First-principles data

Experimentally, unstrained VB (Cmcm) has a band gap of 0 eV (metallic, no gap). LDA gives CrB-type vanadium monoboride (Cmcm, orthorhombic) (uniaxial ε_[010] = -2.4%, ε_⊥ = 0) a computed band gap E_g of 0.00 eV.
PBEsol gives Ni2Co3Pd (P-6m2, hexagonal) (biaxial ε_∥ = -1%, (11-20) plane) a lowest q = 0 optical phonon frequency ν_opt (minus sign if imaginary) of 74.38 cm^-1.
PBEsol predicts that LuCuO2 (P63/mmc, hexagonal) (biaxial ε_∥ = -0.5%, (10-10) plane) (remark: without LO-TO splitting) has a highest phonon wavenumber at q = 0 (without LO–TO splitting) of 748 cm^-1.
HSE06 predicts that TiW2Sb (P42/mmc, tetragonal) has a density of electronic states g(E) within roughly 0.2 eV on either side of the Fermi level of 0.408 states/eV per atom.